Relaxed structures from a DFT study of these cases:
- interstitial B in ZrSi2 (Cmcm)
- the rearranged defect that replaces one Zr with B in ZrSi2 (Cmcm)
- B on Si's site in ZrSi2 (Cmcm)

They can include metastable forms and reference structures, such as a clean host or a free molecule. Learned potentials proposed many of the starting structures, and made any amorphous part.

A periodic cell (BSi143Zr72), relaxed in r2SCAN:
216
Lattice="-11.0661 0 10.9963 -11.0661 0 -10.9963 0 -14.8708 10.9963" pbc="T T T"
Si -12.91 -0.767 -8.263
Si -9.23 -0.761 -8.261
Si -9.222 -3.71 -6.417
Zr -11.068 -1.572 -6.423
Si -11.065 -8.202 -4.582
Zr -12.91 -5.858 -4.583
Zr -9.222 -5.859 -4.584
Si -11.066 -3.719 -4.585
Si -16.597 -0.767 -4.585
Si -12.91 -0.768 -4.585
Si -9.224 -0.767 -4.585
Si -5.532 -0.769 -4.579
Si -11.065 -6.665 -2.749
Si -16.598 -3.712 -2.749
Si -12.91 -3.712 -2.749
Si -9.223 -3.712 -2.749
Si -5.535 -3.716 -2.749
Zr -14.754 -1.574 -2.749
Zr -11.067 -1.574 -2.749
Zr -7.38 -1.576 -2.749
Zr -11.113 -13.313 -0.981
Si -1.844 -0.658 -1.011
Si -9.236 -11.167 -0.922
Si -14.756 -8.202 -0.916
Si -11.065 -8.202 -0.916
Si -7.379 -8.205 -0.916
Zr -16.599 -5.859 -0.915
Zr -12.91 -5.858 -0.915
Zr -9.222 -5.859 -0.915
Zr -5.535 -5.861 -0.915
Si -14.754 -3.719 -0.913
Si -11.066 -3.719 -0.913
Si -7.379 -3.72 -0.915
Si -20.289 -0.769 -0.92
Si -16.597 -0.767 -0.914
Si -12.91 -0.768 -0.913
Si -9.224 -0.767 -0.914
Si -5.532 -0.769 -0.92
Si -11.07 -11.158 0.898
Si -7.379 -11.153 0.916
Zr -12.91 -9.012 0.914
Zr -9.223 -9.016 0.915
Si -14.755 -6.667 0.918
Si -11.066 -6.667 0.918
Si -7.379 -6.67 0.917
Si -16.599 -3.71 0.919
Si -12.91 -3.711 0.921
Si -9.222 -3.71 0.919
Si -5.529 -3.708 0.913
Zr -18.443 -1.57 0.918
Zr -14.753 -1.572 0.924
Zr -11.068 -1.572 0.924
Zr -7.378 -1.57 0.918
Zr -3.675 -1.566 0.891
Zr -14.75 -13.296 2.739
Zr -11.071 -13.296 2.739
Zr -7.377 -13.3 2.749
Si -12.91 -11.157 2.743
Si -9.223 -11.161 2.746
Si -18.443 -8.205 2.749
Si -14.755 -8.203 2.748
Si -11.066 -8.203 2.748
Si -7.377 -8.205 2.749
Si -3.689 -8.203 2.75
Zr -20.288 -5.858 2.747
Zr -5.533 -5.858 2.747
Zr -1.844 -5.858 2.746
Si -18.443 -3.717 2.749
Si -7.377 -3.717 2.749
Si -3.687 -3.717 2.739
Si -5.525 -0.761 2.735
Zr -16.599 -5.858 2.751
Zr -12.91 -5.858 2.752
Zr -9.222 -5.858 2.751
Si -14.753 -3.717 2.759
Si -11.068 -3.717 2.759
Si -16.591 -0.761 2.763
Si -12.91 -0.767 2.765
Si -9.23 -0.761 2.763
Si -12.91 -14.105 4.575
Si -9.224 -14.103 4.577
Si -14.754 -11.151 4.577
Si -11.067 -11.151 4.577
Si -7.376 -11.153 4.583
Si -3.685 -11.158 4.6
Zr -16.6 -9.013 4.581
Zr -12.91 -9.011 4.58
Zr -9.221 -9.013 4.581
Zr -5.531 -9.016 4.583
Si -18.445 -6.67 4.581
Si -14.755 -6.668 4.582
Si -11.066 -6.668 4.582
Si -7.376 -6.67 4.581
Si -3.689 -6.667 4.58
Si -16.595 -3.708 4.585
Si -12.91 -3.71 4.591
Si -9.226 -3.708 4.585
Si -5.533 -3.71 4.579
Si -1.844 -3.711 4.577
Zr -18.444 -1.57 4.58
Zr -14.741 -1.566 4.607
Zr -11.08 -1.566 4.607
Zr -7.377 -1.57 4.58
Zr -3.687 -1.572 4.574
Zr -18.445 -13.297 6.415
Zr -14.754 -13.297 6.412
Zr -11.067 -13.297 6.412
Zr -7.376 -13.297 6.415
Si -16.601 -11.16 6.414
Si -12.91 -11.158 6.413
Si -9.22 -11.16 6.414
Si -5.519 -11.167 6.42
Si -1.844 -11.156 6.427
Si -18.445 -8.205 6.414
Si -14.755 -8.204 6.415
Si -11.065 -8.204 6.415
Si -7.375 -8.205 6.414
Si -3.69 -8.202 6.414
Zr -16.601 -5.861 6.414
Zr -12.91 -5.863 6.416
Zr -9.219 -5.861 6.414
Zr -5.532 -5.859 6.413
Si -18.445 -3.72 6.413
Si -14.756 -3.722 6.422
Si -11.065 -3.722 6.422
Si -7.376 -3.72 6.413
Si -3.688 -3.719 6.411
Si -9.223 -0.769 6.418
Zr -3.642 -13.313 6.479
Si -12.91 -0.658 6.509
Si -16.597 -14.104 8.247
Si -12.91 -14.105 8.247
Si -9.224 -14.104 8.247
Si -5.534 -14.108 8.247
Si -18.446 -11.151 8.247
Si -14.755 -11.151 8.247
Si -11.065 -11.151 8.247
Si -7.375 -11.151 8.247
Si -3.676 -11.144 8.247
Si -0.013 -11.144 8.247
Zr -20.289 -9.012 8.247
Zr -16.6 -9.012 8.247
Zr -12.91 -9.012 8.247
Zr -9.221 -9.012 8.247
Zr -5.532 -9.012 8.247
Zr -1.844 -8.992 8.247
Si -18.445 -6.669 8.247
Si -14.757 -6.667 8.247
Si -11.064 -6.667 8.247
Si -7.376 -6.669 8.247
Si -3.689 -6.665 8.247
Si -12.91 -3.71 8.247
Si -9.22 -3.716 8.247
Zr -14.756 -1.574 8.247
Zr -11.064 -1.574 8.247
Zr -7.375 -1.576 8.247
Zr -3.642 -13.313 10.015
Zr -18.445 -13.297 10.079
Zr -14.754 -13.297 10.083
Zr -11.067 -13.297 10.083
Zr -7.376 -13.297 10.079
Si -16.601 -11.16 10.08
Si -12.91 -11.158 10.082
Si -9.22 -11.16 10.08
Si -5.519 -11.167 10.074
Si -1.844 -11.156 10.067
Si -14.755 -8.204 10.08
Si -11.065 -8.204 10.08
Si -7.375 -8.205 10.08
Zr -12.91 -5.863 10.079
Zr -9.219 -5.861 10.081
Si -14.756 -3.722 10.073
Si -11.065 -3.722 10.073
Si -7.376 -3.72 10.081
Si -20.306 -14.087 11.894
Si -16.597 -14.103 11.918
Si -12.91 -14.105 11.92
Si -9.224 -14.103 11.918
Si -5.515 -14.087 11.894
Si -1.844 -14.1 11.893
Si -14.754 -11.151 11.917
Si -11.067 -11.151 11.917
Si -7.376 -11.153 11.912
Si -3.685 -11.158 11.894
Zr -16.6 -9.013 11.914
Zr -12.91 -9.011 11.914
Zr -9.221 -9.013 11.914
Zr -5.531 -9.016 11.911
Si -14.755 -6.668 11.912
Si -11.066 -6.668 11.912
Si -7.376 -6.67 11.913
Si -12.91 -3.71 11.904
Si -9.226 -3.708 11.91
Zr -11.08 -1.566 11.887
Zr -7.377 -13.3 13.745
Si -16.598 -11.161 13.749
Si -9.223 -11.161 13.749
Si -5.532 -11.161 13.742
Si -11.066 -8.203 13.746
Si -11.068 -3.717 13.736
Zr -14.75 -13.296 13.756
Zr -11.071 -13.296 13.756
Si -12.91 -11.157 13.752
Si -16.581 -14.087 15.597
Si -12.91 -14.1 15.598
Si -9.24 -14.087 15.597
Si -5.531 -14.103 15.573
Si -11.07 -11.158 15.596
Si -7.379 -11.153 15.579
Zr -12.91 -9.012 15.58
Zr -9.223 -9.016 15.579
Si -11.066 -6.667 15.577
Si -9.236 -11.167 17.417
Zr -11.113 -13.313 17.475
B -12.91 -14.368 19.244
Si -9.221 -14.108 19.244

A periodic cell (BSi143Zr72), relaxed in r2SCAN:
216
Lattice="-11.0661 0 10.9963 -11.0661 0 -10.9963 0 -14.8708 10.9963" pbc="T T T"
Si -12.91 -0.768 -8.248
Si -9.224 -0.76 -8.25
Si -12.91 -3.714 -6.414
Si -9.222 -3.713 -6.415
Zr -11.066 -1.573 -6.416
Si -11.073 -8.21 -4.574
Zr -12.91 -5.86 -4.581
Zr -9.222 -5.862 -4.581
Si -11.066 -3.722 -4.582
Si -16.6 -0.764 -4.583
Si -12.91 -0.765 -4.584
Si -9.221 -0.764 -4.583
Si -5.531 -0.76 -4.579
Si -11.067 -6.672 -2.748
Si -16.6 -3.713 -2.749
Si -12.91 -3.713 -2.749
Si -9.221 -3.713 -2.749
Si -5.534 -3.714 -2.749
Zr -14.755 -1.574 -2.75
Zr -11.066 -1.574 -2.75
Zr -7.375 -1.573 -2.748
Zr -11.1 -13.286 -0.916
Si -9.24 -11.163 -0.916
Si -14.76 -8.208 -0.916
Si -11.061 -8.208 -0.916
Si -7.383 -8.209 -0.916
Zr -16.6 -5.858 -0.916
Zr -12.91 -5.859 -0.916
Zr -9.221 -5.858 -0.916
Zr -5.535 -5.863 -0.916
Si -14.755 -3.721 -0.916
Si -11.066 -3.721 -0.916
Si -7.377 -3.721 -0.916
Si -20.293 -0.761 -0.916
Si -16.6 -0.767 -0.916
Si -12.91 -0.767 -0.916
Si -9.221 -0.767 -0.916
Si -5.528 -0.761 -0.916
Si -1.844 -0.766 -0.916
Si -14.646 -11.149 0.811
Si -11.175 -11.149 0.811
Si -7.39 -11.15 0.915
Zr -12.91 -9.019 0.882
Zr -9.23 -9.017 0.913
Si -14.754 -6.672 0.915
Si -11.067 -6.672 0.915
Si -7.381 -6.674 0.916
Si -20.287 -3.714 0.916
Si -16.6 -3.713 0.917
Si -12.91 -3.713 0.916
Si -9.221 -3.713 0.917
Si -5.534 -3.714 0.916
Si -1.844 -3.714 0.917
Zr -18.445 -1.573 0.916
Zr -14.755 -1.574 0.917
Zr -11.066 -1.574 0.917
Zr -7.375 -1.573 0.916
Zr -3.688 -1.576 0.916
Zr -14.749 -13.291 2.742
Zr -11.072 -13.291 2.742
Zr -7.38 -13.295 2.747
Si -12.91 -11.153 2.732
Si -9.24 -11.158 2.731
Si -18.441 -8.209 2.749
Si -14.748 -8.21 2.742
Si -11.073 -8.21 2.742
Si -7.38 -8.209 2.749
Si -3.689 -8.206 2.75
Zr -20.287 -5.862 2.75
Zr -16.598 -5.862 2.749
Zr -12.91 -5.86 2.749
Zr -9.222 -5.862 2.749
Zr -5.534 -5.862 2.75
Si -18.443 -3.722 2.749
Si -14.755 -3.722 2.749
Si -11.066 -3.722 2.749
Si -7.378 -3.722 2.749
Si -3.689 -3.723 2.749
Si -5.531 -0.76 2.747
Si -5.535 -11.158 2.751
Zr -1.844 -5.862 2.75
Si -16.6 -0.764 2.75
Si -12.91 -0.765 2.751
Si -9.221 -0.764 2.75
Si -12.91 -14.1 4.578
Si -9.223 -14.098 4.581
Si -18.443 -11.149 4.582
Si -14.754 -11.148 4.571
Si -11.067 -11.148 4.571
Si -7.377 -11.149 4.582
Si -3.687 -11.148 4.593
Zr -16.597 -9.011 4.579
Zr -12.91 -9.011 4.578
Zr -9.224 -9.011 4.579
Zr -5.531 -9.011 4.584
Si -18.443 -6.672 4.582
Si -14.754 -6.674 4.579
Si -11.067 -6.674 4.579
Si -7.377 -6.672 4.582
Si -3.688 -6.674 4.585
Si -16.599 -3.713 4.582
Si -12.91 -3.714 4.581
Si -9.222 -3.713 4.582
Si -5.533 -3.713 4.582
Zr -18.443 -1.573 4.582
Zr -14.755 -1.573 4.583
Zr -11.066 -1.573 4.583
Zr -7.377 -1.573 4.582
Zr -3.689 -1.573 4.58
Zr -18.446 -13.295 6.416
Zr -14.755 -13.294 6.413
Zr -11.066 -13.294 6.413
Zr -7.375 -13.295 6.416
Zr -3.683 -13.291 6.422
Si -16.601 -11.158 6.412
Si -12.91 -11.157 6.41
Si -9.22 -11.158 6.412
Si -5.514 -11.158 6.433
Si -1.844 -11.153 6.432
Si -18.446 -8.209 6.415
Si -14.755 -8.206 6.414
Si -11.066 -8.206 6.414
Si -7.375 -8.209 6.415
Si -3.681 -8.21 6.422
Zr -16.6 -5.862 6.414
Zr -12.91 -5.862 6.413
Zr -9.221 -5.862 6.414
Zr -5.532 -5.862 6.415
Si -18.444 -3.722 6.415
Si -14.755 -3.723 6.415
Si -11.066 -3.723 6.415
Si -7.377 -3.722 6.415
Si -3.689 -3.722 6.415
Si -12.91 -0.768 6.415
Si -9.224 -0.76 6.417
Si -16.601 -14.101 8.247
Si -12.91 -14.102 8.247
Si -9.22 -14.101 8.247
Si -18.456 -11.15 8.248
Si -14.757 -11.149 8.246
Si -11.064 -11.149 8.246
Si -7.365 -11.15 8.248
Zr -16.602 -9.012 8.247
Zr -12.91 -9.012 8.246
Zr -9.219 -9.012 8.247
Si -18.447 -6.674 8.247
Si -14.756 -6.669 8.247
Si -11.065 -6.669 8.247
Si -7.374 -6.674 8.247
Si -3.687 -6.672 8.249
Si -12.91 -3.714 8.247
Si -9.221 -3.714 8.247
Zr -14.754 -1.576 8.247
Zr -11.066 -1.576 8.247
Zr -7.379 -1.573 8.248
Si -5.522 -14.094 8.252
Zr -20.296 -9.017 8.25
Zr -5.525 -9.017 8.25
Zr -1.844 -9.019 8.281
Si -3.58 -11.149 8.353
Si -0.109 -11.149 8.353
Zr -18.448 -13.296 10.08
Zr -14.756 -13.295 10.08
Zr -11.065 -13.295 10.08
Zr -7.373 -13.296 10.08
Zr -3.655 -13.286 10.08
Si -16.605 -11.158 10.08
Si -12.91 -11.158 10.08
Si -9.216 -11.158 10.08
Si -5.515 -11.163 10.08
B -1.844 -11.166 10.08
Si -14.756 -8.205 10.08
Si -11.065 -8.205 10.08
Si -7.371 -8.209 10.08
Zr -12.91 -5.862 10.08
Zr -9.22 -5.863 10.08
Si -14.755 -3.723 10.08
Si -11.066 -3.723 10.08
Si -7.378 -3.721 10.08
Si -20.298 -14.094 11.907
Si -16.601 -14.101 11.913
Si -12.91 -14.102 11.913
Si -9.22 -14.101 11.913
Si -5.522 -14.094 11.907
Si -1.844 -14.104 11.916
Si -14.757 -11.149 11.914
Si -11.064 -11.149 11.914
Si -7.365 -11.15 11.912
Zr -16.602 -9.012 11.913
Zr -12.91 -9.012 11.913
Zr -9.219 -9.012 11.913
Zr -5.525 -9.017 11.909
Si -14.756 -6.669 11.913
Si -11.065 -6.669 11.913
Si -7.374 -6.674 11.913
Zr -11.066 -1.576 11.913
Zr -14.755 -13.294 13.747
Zr -11.066 -13.294 13.747
Zr -7.375 -13.295 13.744
Si -9.22 -11.158 13.747
Si -5.514 -11.158 13.727
Si -11.066 -8.206 13.746
Si -11.066 -3.723 13.745
Si -12.91 -11.157 13.75
Si -16.598 -14.098 15.579
Si -12.91 -14.1 15.582
Si -9.223 -14.098 15.579
Si -5.532 -14.098 15.577
Si -11.067 -11.148 15.589
Zr -12.91 -9.011 15.582
Zr -9.224 -9.011 15.58
Si -11.067 -6.674 15.581
Zr -11.072 -13.291 17.418
Si -9.24 -11.158 17.429
Si -12.91 -14.104 19.24
Si -9.232 -14.094 19.249
